| compound | space group | case | method | remark | result |
|---|---|---|---|---|---|
| fully strained Si0.5Ge0.5 epilayer on (001)-oriented silicon | - | Si atom (bonded to 4 Si at 2.34 to 2.43 Å; 2.3 Å from the defect's centre; 2.0 Å into the Si from the interface) at a Si vacancy (charge -1; spin moment 1 μB; 3.4 Å into the Si from the interface) in a stack | HSE06 ΔSCF | atoms' shifts narrowly missed their lab check; one small model of the interface; the mean of any spin-split line; atoms move off their sites; the frozen core made Si's shifts 12% too large in test molecules; includes this model's interface dipole | core-level Si 2p binding-energy shift (relative to the mean line inside the Si0.5Ge0.5 without the defect) -0.34 eV |
| a-GeSe | - | reaction Ge-Ge + H2S → Ge-SH + H-Ge of one molecule with one Ge-Ge bond, at one 2.6 Å bond picked as typical, with the attacked Ge bonded to 3 Se and 1 Ge, and the leaving Ge to 2 Se and 1 Ge at angles of 94° and 103° to the bond | r2SCAN+rVV10 | not checked against measurements; a learned potential made the glass; other bonds change too | energy of the molecule beside the bond before it reacts (relative to the free gas and the empty glass) 0.80 eV |
| Ta(110) (clean surface) | - | ordered monolayer of the carboxylic acid C3H6O2 (R-COOH → RCOO* + ½ H2, R = ethyl), 3.72 molecules per nm², 2 per cell | BEEF-vdW on rev-vdW-DF2 geometries | this kind of calculation missed its lab check; such changes were mostly too negative; a carboxylate has bent over, and binds through its carbon too | change in work function on coating -1.27 eV |
| reaction Rh(cod)(Cp)* → Rh(cyclo[CCH2CH2CHCHCH2CH2CH])(Cp)* + H* on Rh(211) precovered with 11.2 H per nm² | - | 1.78 nm² cell, cod: 1,5-cyclooctadiene | harmonic transition-state theory on rev-vdW-DF2 | this method missed its lab check on clean surfaces' barriers; the barrier may be too high, as the path starts above the reactants' lowest state; may be too fast, as any rise to the separated fragments isn't counted | log10 of the reaction probability per collision from the gas (300 °C, if the layer doesn't block it) 0.0 |
| surface reaction CpHf(N(CH3)2)2(ads) → CpHf(N(CH3)2)(ads) + N(CH3)2(ads) on Hf/N-terminated HfN(100) | - | - | RPBE//rev-vdW-DF2 | - | activation barrier from the adsorbed reactant 0.66 eV |
| a-AlN | - | reaction Al-N + CH3OH → Al-OCH3 + H-N of one molecule with one Al-N bond, at one 1.92 Å bond picked as typical, with the attacked Al bonded to 4 N, and the leaving N to 4 Al at angles of 102°, 106° and 124° to the bond | PBE0-D3(BJ) on r2SCAN+rVV10 geometries | the same calculation in r2SCAN+rVV10 missed its lab check on reaction energies; a learned potential made the glass; other bonds change too; the search is unsure in glasses with a metal; the molecule falls apart with no barrier; the attacked bond doesn't fully break | reaction energy (from the free gas and the empty glass, negative if favourable) 4.11 eV |
| wurtzite Al0.67Sc0.33N(0001) film sandwiched between two Mo(110) electrodes under short-circuit boundary conditions | - | 8 cation planes thick, ordered alloy with zigzag chains of the rarer cation, bcc Mo strained to fit the film, single domain, with Ti in place of the metal of the electrode's first plane at its top interface, at the bottom electrode | PBEsol on r2SCAN+rVV10 geometries | the same calculation in r2SCAN+rVV10 missed its lab check; an interface reacted; includes any change in the interface's bonding | change in the electron barrier on polarization switching (pointing away from the electrode minus toward it) -0.39 eV |
| TaB2 | P6/mmm, hexagonal | platinum on the tantalum site (PtTa) | PBEsol on r2SCAN geometries | not checked against measurements | solution energy (against bulk Pt and bulk Ta) 3.42 eV |
| an O vacancy holding one H in amorphous In-Si oxide (In:Si = 14:1) | - | - | HSE06 (relaxed in HSE06) | a learned potential made the glass; not checked against measurements; the RPA puts such levels lower in energy; some of its traps are shallow in r2SCAN, and may ionise in a larger cell; leaves out sites that trap nothing; at some sites another trap is over 1 eV lower | standard deviation over sites of the transition level (+1/-1) 0.39 eV; standard deviation over sites of the transition level (+1/-1, after any downhill hop at each charge) 0.44 eV |
| Si2N2O | Cmc21, orthorhombic | manganese on the silicon site (MnSi), net spin 2 μB at charge +1 and 3 μB at charge 0 | DFT-r2SCAN | such values missed their lab check | emission width at 0 K (electron capture at charge +1) 0.57 eV |
| Ni(111) (clean surface) | - | ordered monolayer of the amine C10H6F17N (R-NH2 → RNH2*, R = 1H,1H,2H,2H-perfluorodecyl), 3.21 molecules per nm², 1 per cell | rev-vdW-DF2 | not checked against measurements; uncertain by about 0.2 μB | change in the ferromagnetic slab's spin moment on coating -0.2 μB per molecule |
| C_O-F complex near the a-Al2O3/a-InGaZnO4 interface | - | 2.8 Å into the amorphous InGaZnO4 from interface 1 | DFT-HSE06 | one site in one model; includes a wider rearrangement of the stack; an unsure charge correction; not checked against measurements | passivation reaction energy (negative if exothermic) exchanging atoms with F2 molecules (Fermi level at mid-gap of amorphous InGaZnO4) -2.22 eV; passivation reaction energy (negative if exothermic) from HF, releasing 1/2 H2 (Fermi level at mid-gap of amorphous InGaZnO4) 0.68 eV |
| tetragonal SrTiO3(001) surface with SrO termination, bare to begin with, plus 2.5 adsorbed HCl per nm² | - | 1.21 nm² cell | r2SCAN+rVV10 | from a provisional projection | mean ICOHP of the intact back bonds to Sr, Ti before the modification (surface O bonded to 1 H of the added atoms) -2.29 eV; mean ICOHP of the intact back bonds to Sr, Ti after the modification (surface O bonded to 1 H of the added atoms) -1.29 eV |
| non-crystalline InGaZnO4 carrying 6.9 OH per nm² of surface | - | surface O atom (bonded to H and Ga, and to Ti of the adsorbate; donating an H bond to O; 1.4 Å below the adsorbate-free surface's top heavy atom) beside the adsorbed product of the step O-Ti(OiPr)3* + H2O → O-Ti(OH)(OiPr)2* + iPrOH (earlier: Ti(OiPr)4 binds at O-H and loses OiPr as iPrOH), coverage 0.86 per nm² | PBEsol ΔSCF on r2SCAN+rVV10 geometries | its lab check passed, but had no case like this; one small patch, and a learned potential made the glass; the surface is metastable, as it has a lower form; the product may have lower forms | core-level O 1s binding energy (from the vacuum level of the adsorbate-free surface, calibrated to one measured line) 536.09 eV; core-level O 1s binding-energy shift (relative to the substrate's own line) 1.45 eV |
| adsorbate-free Mo (110) facet | - | W atom (bonded to O and 4 Cl, and to 4 Mo of the surface) of intact adsorbed WOCl4, coverage 0.89 per nm² | r2SCAN ΔSCF on r2SCAN+rVV10 geometries | not checked against measurements; partly dissociated, with a bond stretched by over 18%; at best metastable, as a reacted form is lower; less sure for a transition metal in a compound | core-level W 4f7/2 binding-energy shift (relative to W bonded to O and 4 Cl in gaseous WOCl4, after adding the adsorbate-free surface's work function) -6.49 eV; initial-state part of the W 4f7/2 shift (relative to W bonded to O and 4 Cl in gaseous WOCl4, after adding the adsorbate-free surface's work function) -3.15 eV; final-state (screening) part of the W 4f7/2 shift (relative to W bonded to O and 4 Cl in gaseous WOCl4, after adding the adsorbate-free surface's work function) -3.34 eV |
| Co_2/ML-MoTe2 (ML = monolayer) | - | lowest form found, unreacted with the surface | r2SCAN+rVV10 | this method missed its lab check; an atom lies within the surface; a much lower form may have been missed; rests on an intact structure that is metastable against reacting with the surface; the flat form isn't level | binding energy per atom against free atoms (positive if bound) 3.04 eV |
| Si | - | complex formed by a selenium substitutional and a gallium substitutional (SeSi–GaSi), charge 0, spin 1/2, about C3v symmetry | r2SCAN on HSE06 geometries | probably depends on the cell's size | net spin on all the Ga atoms 0.02 electrons; net spin on all the Se atoms 0.03 electrons; net spin on all the Si atoms 0.95 electrons |
| GaN | - | potassium on the gallium site (KGa), charge -1, spin 1/2, about Cs symmetry, nucleus: N with 4 Ga at 1.93 to 1.96 Å, 2.81 Å from the atom with the most spin, mean of 2 alike | DFT-HSE06 | - | isotropic ¹⁴N hyperfine coupling a 5.05 MHz; axial ¹⁴N hyperfine coupling b (A∥ = a + 2b) 2.38 MHz; quadrupole coupling eQVzz/h of ¹⁴N -0.26 MHz; field-gradient asymmetry η 0.51; net spin on the atom (in its Voronoi cell) 0.041 electrons; net s spin on the atom (in its PAW sphere) 0.002 electrons |
| NbB2 | P6/mmm, hexagonal | indium in an interstitial position (In_i) | optB86b-vdW on r2SCAN geometries | not checked against measurements; it pushes an atom of B off its site | solution energy (against bulk In) 11.95 eV |
| Al0.67Sc0.33N in the layered hexagonal phase constrained to stay flat, with As replacing 4.17% of the anions | - | stress-free, one quasi-random Al32Sc16N46As2 cell | HSE06 on r2SCAN+rVV10 geometries | not checked against measurements | highest filled level relative to the wurtzite phase's (aligned at the anions) 0.59 eV; lowest empty level relative to the wurtzite phase's (aligned at the anions) -0.27 eV |
| α-quartz SiO2(0001) slab terminated with 9.7 fluorine atoms per nm² | - | etch step (*O)SiF3 + H(g) → *O• + SiHF3(g) (H• breaking the last Si-O back bond, from the Si side; once the site has reacted with 1 HF), 1.44 nm² cell | transition-state theory on HSE06-D3(BJ)//r2SCAN+rVV10 with a CCSD(T) cluster correction | this method missed its lab check on barriers; a lower path may exist; its electronic state is in doubt; semilocal DFT tends to lower or remove radicals' barriers | log10 of the rate of crossing the barrier in s⁻¹ (from the gas at 1 Torr, per free site, 25 °C) -44.1; log10 of the rate of crossing the barrier in s⁻¹ (from the gas at 1 Torr, per free site, 250 °C) -22.9; log10 of the rate of crossing the barrier in s⁻¹ (from the gas at 1 Torr, per free site, 600 °C) -11.7 |
| amorphous HfO2 on amorphous In2O3 | - | O atom (bonded to 3 In at 2.04 to 2.11 Å; 2.9 Å from the defect's centre; 3.2 Å into the amorphous In2O3 from the interface) at an In vacancy with added 3 H (charge 0; 3.4 Å into the amorphous In2O3 from the interface) in a stack | DFT-HSE06 | one small model of the interface; includes a wider rearrangement of the stack | intrinsic-atomic-orbital (IAO) charge of O (ground state) -0.85 e |
| reaction TiCpCl3* + H* → TiCpCl2* + HCl* on Si-terminated TiSi(210) (axes b < c < a) | - | - | harmonic transition-state theory on rev-vdW-DF2 | this method missed its lab check on barriers; only an estimate, as no saddle converged | log10 of the forward rate constant in s⁻¹ (200 °C, per site at unit coverages) -3.4; log10 of the forward rate constant in s⁻¹ (300 °C, per site at unit coverages) -0.3; log10 of the forward rate constant in s⁻¹ (400 °C, per site at unit coverages) 1.9; log10 of the backward rate constant in s⁻¹ (300 °C, per site at unit coverages) 5.1 |
| bare W(110) | - | In atom (bonded to 4 W of the surface) of reacted InCl3 (split into In (on W) and 3 × Cl (on W)), coverage 0.88 per nm² | PBEsol ΔSCF on r2SCAN+rVV10 geometries | not checked against measurements; other products may be lower | core-level In 3d5/2 binding-energy shift (relative to In bonded to 3 Cl in gaseous InCl3, after adding the adsorbate-free surface's work function) -4.97 eV |
| a-InZnO (In:Zn = 1:1) | - | O atom (bonded to 2 In and 2 Zn; 3.40 Å from the defect) at interstitial H (charge -1; as a hydroxyl; nearest metals In at 2.2 Å, Zn at 2.3 Å, Zn at 2.3 Å, Zn at 2.5 Å and Zn at 2.8 Å) | DFT-r2SCAN | not checked against measurements; a learned potential made the glass; it may ionize in a larger cell; metals trap two of the electrons, and in HSE06 such forms are almost never as stable as charge +1; without the cell's charged background, about 0.2 eV higher per unit of positive charge; with the core hole its sign may differ | initial-state O 1s binding-energy shift (relative to its element's mean in the defect-free film) 0.32 eV; initial-state O 1s binding-energy shift (relative to the same atom without the defect) -0.12 eV |
| a-InGaZnO (In:Ga:Zn = 5:1:3) | - | In atom (bonded to 7 O at 2.18 to 2.57 Å), defect-free, quenched sample 5 | DFT-r2SCAN | such values missed their lab check, which had only other elements; a learned potential made the glass; the sign means little, as η is near 1 | quadrupole coupling C_Q of ¹¹⁵In 132 MHz; field-gradient asymmetry η 0.91 |
| otherwise clean GaSb(110) surface | - | reaction H2(g) + Cl* → H* + HCl(g) (exchange with a surface group; the molecule's H atom bonds to the surface group's Cl atom, and the rest of the molecule stays on the surface) at a surface Ga atom, a neighbouring Sb bears H, 1.58 nm² cell | r2SCAN+rVV10 | - | zero-point correction to the activation barrier (from the adsorbed state) -0.02 eV; zero-point correction to the transition-state energy (relative to the separated reactants) 0.05 eV; zero-point correction to the adsorption energy before reaction 0.07 eV; zero-point correction to the reaction energy (from the separated reactants to the separated products) 0.06 eV |
| gaseous Co(CH3CH(CH3)O)(CO)3 | - | - | ωB97X-D3(BJ) | - | dipole moment 1.75 D |
| elementary step Al(N(CH3)2)2* + NiCl2* → Al(N(CH3)2)2Cl* + NiCl* over Ni2Al3(10-11) with Al termination | - | - | r2SCAN+rVV10//rev-vdW-DF2 | this method puts whole depositions too far uphill | reaction energy (each species adsorbed separately) -0.49 eV |
| aqueous conversion of [Au(C2H4NO2)(OH)(H2O)]⁺ (square planar, singlet, ligand bound by 1 amine N and 1 carboxyl O) to [Au(C2H5NO2)(OH)2(H2O)]⁺ (square planar, singlet, ligand bound by 1 amine N, protonated at carboxyl O) | - | balanced by liquid water; ligand, in any protonation state: glycinate | r2SCAN-D4/SMD//B3LYP-D4 with no outer waters | not checked against measurements | standard Gibbs energy change at 25 °C 23.5 kJ/mol |
| a-InGaO (In:Ga = 1:2) | - | Ga atom (bonded to 4 O; 3.78 Å from the defect) at interstitial H (charge -1; as a hydroxyl; nearest metals Ga at 2.5 Å, Ga at 2.6 Å, In at 2.9 Å, In at 3.1 Å and Ga at 3.3 Å) | HSE06 on r2SCAN geometries | such values missed their lab check; a learned potential made the glass; it may ionize in a larger cell; metals trap two of the electrons, and in HSE06 such forms are almost never as stable as charge +1 | quadrupole coupling C_Q of ⁷¹Ga -20.7 MHz |
| Al(dmap)Cl adsorbed on Al/Cu-terminated η2-CuAl(001) (axes b < c < a) | - | dmap: 1-dimethylamino-2-propoxide | r2SCAN+rVV10//rev-vdW-DF2 | the same calculation in rev-vdW-DF2 missed its lab check | formation energy (against Al(s), CH4(g), H2O(g), NH3(g), HCl(g) and H2(g)) 0.47 eV |